Simulation summary

HSE06 run on Ti4Ru3Al in Pmmm finished: mean density of states in a window of roughly ±0.2 eV centred on EF = 0.340 states/eV per atom
optB88-vdW run on TiVW2 in Cmmm finished: mean density of states in a window of roughly ±0.2 eV centred on EF = 1.185 states/eV per atom, mean magnitude of the group velocity on the Fermi surface = 3.590 10⁵ m/s
HSE06 run on Hf2Ta2Al3 in P6/mmm finished: mean density of states in a window of roughly ±0.2 eV centred on EF = 0.421 states/eV per atom, VRH shear modulus G = 92.40 GPa, E_Hill = 228.9 GPa, C11 = 313.8 GPa, C12 = 70.77 GPa, C13 = 84.00 GPa
MGGAC run on rock-salt ScSe in Fm-3m finished: mean density of states in a window of roughly ±0.2 eV centred on EF = 0.582 states/eV per atom, mean magnitude of the group velocity on the Fermi surface = 6.900 10⁵ m/s
PBEsol run on Ti3Co2Cu in P4/mmm, +1.5% biaxial strain in the (001) plane finished: mean density of states in a window of roughly ±0.2 eV centred on EF = 1.118 states/eV per atom, near-EF spin polarization = -0.26 %, highest spin magnetic moment among all atomic sites = 0.241 Bohr magnetons, strain energy per atom = 2.853 meV atom⁻¹, average in-plane stress (tensile positive) = 2.383 GPa
HSE06 run on Pd3Ni3Ge2Si in P-62m finished: mean density of states in a window of roughly ±0.2 eV centred on EF = 0.199 states/eV per atom
PBEsol run on face-centered cubic Ag, -1.5% biaxial strain in the (111) plane finished: mean density of states in a window of roughly ±0.2 eV centred on EF = 0.259 states/eV per atom, mean magnitude of the group velocity on the Fermi surface = 14.28 10⁵ m/s, directionally averaged bare plasma frequency = 9.253 eV, bare in-plane plasma frequency ωp,ab = 9.283 eV, ħω_p,c = 9.194 eV, direction-averaged ρλ = 8.298 10⁻¹⁶ Ω m² [measured: unstrained Ag (Fm-3m): plasma energy 9.2 eV (optical constants), plasma energy 9.12 eV (Drude model), plasma energy 9.2 eV (Drude plasma energy)]
HSE06 run on YVN2 in R-3m finished: mean density of states in a window of roughly ±0.2 eV centred on EF = 0.168 states/eV per atom, mean magnitude of the group velocity on the Fermi surface = 2.884 10⁵ m/s, VRH shear modulus G = 151.2 GPa, E_Hill = 368.1 GPa, C11 = 376.6 GPa, C12 = 123.5 GPa